Computed values

rev-vdW-DF2 predicts that the band of the wag of CH2 bonded to two C (mixed with the C-C stretch of CH bonded to two C and Ru; bend of CH bonded to two C and Ru; one mode per cell) at the reacting site before the step O-Ru(EtCp)* + N2H4 → O-Ru(NHNH2)* + EtCpH (earlier: Ru(EtCp)(dmpd) binds at O-H and loses dmpd as Hdmpd; dmpd = 2,4-dimethylpentadienyl) on (101)-oriented alpha-cristobalite SiO$_2$ with 4.9 Q3 Si-OH surface sites per nm² (in-plane cell area of 1.6 nm²) (remark: such values missed their lab check in r2SCAN+rVV10) has a wave number (harmonic) of 1293 cm-1.